Calculated properties

Within rSCAN, δ′-Ti2N (I41/amd) (+2.4% uniaxial strain along [001]) is found to have a DOS within ~0.2 eV of EF of 0.405 states/eV per atom. Within DFT-PBEsol, VW (Pm-3m) is found to have an average volume per atom of 14.2 Å^3/atom. cubic UTi₂ (Fd3̄m, no. 227) was studied in DFT (LDA), where its average volume per atom equals 17.1 Å^3/atom. trigonal Mg₂NiO₃ (P3̄m1, no. 164) was studied in DFT (LDA) (remark: doubtful: it includes the strain energy of another functional's geometry), where its enthalpy of formation equals -2.27 eV/atom. Within DFT (r2SCAN), monoclinic TiVCr₂N₄ (Pm, no. 6) is found to have an average volume per atom of 9.2 Å^3/atom. Within DFT (LDA), tetragonal ZnIn₂GeO₆ (P4/mmm, no. 123) is found to have a DOS within ~0.2 eV of EF of 0.193 states/eV per atom. Within DFT-PBEsol, PdNi3 (I4/mmm) is found to have a C13 of 176.6 GPa, a C33 of 301.1 GPa, a C44 of 127.3 GPa, a maximum local spin moment of 0.745 μB, a Hill-averaged Poisson ratio of 0.311 and a polycrystalline longitudinal elastic wave velocity vl of 5.823 km s⁻¹. In2BAl5N8 (Cm) was studied in DFT-PBEsol, where its average volume per atom equals 11.0 Å^3/atom. Within PET-OMAD-S+D3(BJ) (machine-learned potential), monoclinic C₂HgN₂Se₂ (P2₁/c, no. 14) is found to have an average volume per atom of 19.4 Å^3/atom. orthorhombic RuCo₂GeSi₂ (Amm2, no. 38) (uniaxial [001] strain of +1%) was studied in DFT-PBEsol, where its electron spin polarization in an energy window around EF equals -31.25 %, its maximum local spin moment equals 0.673 μB, its elastic strain energy equals 0.522 meV/atom and its uniaxial normal stress (compression negative) equals 1.648 GPa. NOCl (Pnma) (at 1 GPa) was studied in HSE06+D3, where its theoretical smallest direct gap equals 2.924 eV. Within BLYP, monoclinic Ca₂N₂I (C2/c, no. 15) (remark: doubtful: it includes the strain energy of another functional's geometry) is found to have an enthalpy of formation of -1.23 eV/atom.